[r²SCAN shifted to the HSE06 gap] Cd3ZnO4 (Pmn21): refractive index at long wavelengths = 2.24, electronic permittivity = 5.02, refractive index at 589 nm = 2.19, birefringence at long wavelengths = 0.034, birefringence at 589 nm = 0.104, onset of direct absorption at 1 per μm = 1.31 eV
[r²SCAN shifted to the HSE06 gap] InCe₃S₆ (P2₁2₁2): refractive index at long wavelengths = 2.58, electronic permittivity = 6.66, refractive index at 589 nm = 2.70, birefringence at long wavelengths = 0.038, birefringence at 589 nm = 0.174, onset of direct absorption at 1 per μm = 1.80 eV
[r²SCAN+rVV10 shifted to the HSE06 gap] In₂Mg₃S₆ (R3): refractive index at long wavelengths = 2.14, electronic permittivity = 4.57, refractive index at 589 nm = 2.23, birefringence at long wavelengths = 0.017, birefringence at 589 nm = 0.021, onset of direct absorption at 1 per μm = 3.18 eV
[r²SCAN+U shifted to the HSE06 gap] Fe₃Cs₄F₁₀ (Cmce): refractive index at long wavelengths = 1.54, electronic permittivity = 2.37, refractive index at 589 nm = 1.55, birefringence at long wavelengths = 0.002, birefringence at 589 nm = 0.003, Abbe number = 63
[r²SCAN shifted to the HSE06 gap with spin–orbit coupling] NaLuTe2 (R-3m): refractive index at long wavelengths = 2.58, electronic permittivity = 6.67, refractive index at 589 nm = 2.85, birefringence at long wavelengths = 0.172, birefringence at 589 nm = 0.289, onset of direct absorption at 1 per μm = 2.85 eV
[r²SCAN shifted to the HSE06 gap] NaMnSe₂O₈ (C2/m): refractive index at long wavelengths = 1.80, electronic permittivity = 3.24, refractive index at 589 nm = 1.84, birefringence at long wavelengths = 0.053, birefringence at 589 nm = 0.061, Abbe number = 27
[r²SCAN shifted to the HSE06 gap] double half-Heusler Ti2FeNiSb2 (I-42d): refractive index at long wavelengths = 4.37, electronic permittivity = 19.1, refractive index at 589 nm = 5.95, birefringence at long wavelengths = 0.045, birefringence at 589 nm = 0.374, onset of direct absorption at 1 per μm = 1.52 eV
[r²SCAN shifted to the HSE06 gap with spin–orbit coupling] TaTl₃SeS₃ (R3m): refractive index at long wavelengths = 2.70, electronic permittivity = 7.27, refractive index at 589 nm = 3.00, birefringence at long wavelengths = 0.037, birefringence at 589 nm = 0.045, onset of direct absorption at 1 per μm = 2.56 eV
[r²SCAN shifted to the HSE06 gap] potassium niobate (KNbO₃) (P4mm): refractive index at long wavelengths = 2.17, electronic permittivity = 4.71, refractive index at 589 nm = 2.25, birefringence at long wavelengths = 0.092, birefringence at 589 nm = 0.125, Abbe number = 19 [experiment: KNbO3 (Amm2): refractive index 2.3, electronic permittivity 4.69, size of the birefringence 0.1478 (single crystal)]
[r²SCAN+rVV10 shifted to the HSE06 gap] C₂₀H₂₀I₃N₄O₂Re (P-1): refractive index at long wavelengths = 1.99, electronic permittivity = 3.95, refractive index at 589 nm = 2.14, birefringence at long wavelengths = 0.375, birefringence at 589 nm = 0.520, onset of direct absorption at 1 per μm = 2.74 eV
[r²SCAN shifted to the HSE06 gap] PtSrO₃ (Pnma): refractive index at long wavelengths = 3.07, electronic permittivity = 9.45, refractive index at 589 nm = 4.00, birefringence at long wavelengths = 0.014, birefringence at 589 nm = 0.213, onset of direct absorption at 1 per μm = 1.83 eV
[r²SCAN shifted to the HSE06 gap] InSc₂RbS₄ (P-6m2): refractive index at long wavelengths = 2.60, electronic permittivity = 6.75, refractive index at 589 nm = 2.85, birefringence at long wavelengths = 0.002, birefringence at 589 nm = 0.016, onset of direct absorption at 1 per μm = 2.92 eV
[r²SCAN+rVV10 shifted to the HSE06 gap] Sc₂YK₃Se₆ (C2/m): refractive index at long wavelengths = 2.35, electronic permittivity = 5.53, refractive index at 589 nm = 2.53, birefringence at long wavelengths = 0.154, birefringence at 589 nm = 0.229, onset of direct absorption at 1 per μm = 3.18 eV
[r²SCAN shifted to the HSE06 gap] MoPaRb₂O₆ (I4/mmm): refractive index at long wavelengths = 2.23, electronic permittivity = 4.97, refractive index at 589 nm = 2.42, birefringence at long wavelengths = 0.045, birefringence at 589 nm = 0.190, onset of direct absorption at 1 per μm = 2.05 eV
[r²SCAN+rVV10 shifted to the HSE06 gap] AuNa₅Se₁₂ (P2₁): refractive index at long wavelengths = 2.80, electronic permittivity = 7.83, refractive index at 589 nm = 2.69, birefringence at long wavelengths = 0.163, birefringence at 589 nm = 0.851, onset of direct absorption at 1 per μm = 1.64 eV
[r²SCAN shifted to the HSE06 gap with spin–orbit coupling] PbHgRb₂ (Cmcm): refractive index at long wavelengths = 3.59, electronic permittivity = 12.9, refractive index at 589 nm = 3.02, birefringence at long wavelengths = 0.842, birefringence at 589 nm = 1.571, onset of direct absorption at 1 per μm = 0.74 eV
[r²SCAN+rVV10 shifted to the HSE06 gap] InZnCl₃ (P1): refractive index at long wavelengths = 1.97, electronic permittivity = 3.89, refractive index at 589 nm = 2.04, birefringence at long wavelengths = 0.030, birefringence at 589 nm = 0.034, Abbe number = 19
[r²SCAN shifted to the HSE06 gap] Sn₂Pt₂VSc (Pmn2₁): refractive index at long wavelengths = 5.79, electronic permittivity = 33.5, refractive index at 589 nm = 3.81, birefringence at long wavelengths = 0.338, birefringence at 589 nm = 0.641, onset of direct absorption at 1 per μm = 0.40 eV
[r²SCAN shifted to the HSE06 gap] Be₃Ca₂Cs₂F₁₂ (P2₁3): refractive index at long wavelengths = 1.41, electronic permittivity = 1.98, refractive index at 589 nm = 1.41, Abbe number = 110, onset of direct absorption at 1 per μm = 9.83 eV, calculated onset above band gap = 0.40 eV
[r²SCAN shifted to the HSE06 gap] CaRbAsO₄ (Cmcm): refractive index at long wavelengths = 1.68, electronic permittivity = 2.83, refractive index at 589 nm = 1.70, birefringence at long wavelengths = 0.037, birefringence at 589 nm = 0.038, Abbe number = 55
[r²SCAN shifted to the HSE06 gap] Ru₂NbTaLi₂Si₂ (P-4m2): refractive index at long wavelengths = 4.32, electronic permittivity = 18.6, refractive index at 589 nm = 6.13, birefringence at long wavelengths = 0.000, birefringence at 589 nm = 0.080, onset of direct absorption at 1 per μm = 2.12 eV
[r²SCAN shifted to the HSE06 gap] AgTaO₅Se (Pbcm): refractive index at long wavelengths = 2.03, electronic permittivity = 4.12, refractive index at 589 nm = 2.08, birefringence at long wavelengths = 0.049, birefringence at 589 nm = 0.056, Abbe number = 28
[r²SCAN+U shifted to the HSE06 gap] CsFe2P5O16 (Pc): refractive index at long wavelengths = 1.64, electronic permittivity = 2.70, refractive index at 589 nm = 1.67, birefringence at long wavelengths = 0.023, birefringence at 589 nm = 0.026, Abbe number = 32
[r²SCAN+U shifted to the HSE06 gap] Mn₄OF₈ (Cc): refractive index at long wavelengths = 1.66, electronic permittivity = 2.76, refractive index at 589 nm = 1.76, birefringence at long wavelengths = 0.182, birefringence at 589 nm = 0.278, Abbe number = 5.4